Within PBEsol, CoFe (R-3m) is found to have a Fermi velocity averaged over the Fermi surface of 2.908 10⁵ m/s and a maximum local spin moment of 2.466 Bohr magnetons. Experimentally, Fe0.5Co0.5 (B2, Pm-3m) has an ordered moment of 3 μB (for Fe, ordered alloy, approximate value, polarised neutron diffraction).

MoC (P63/mmc) was studied in rVV10 (remark: doubtful), where its Fermi velocity averaged over the Fermi surface equals 3.505 10⁵ m/s.

Within r2SCAN, ordered Mg₀.₅Cd₀.₅ (Pmma) (remark: doubtful) is found to have a Fermi velocity averaged over the Fermi surface of 9.288 10⁵ m/s.

Within PBE, La3Mg (Pm-3m) (remark: doubtful) is found to have a Fermi velocity averaged over the Fermi surface of 3.278 10⁵ m/s.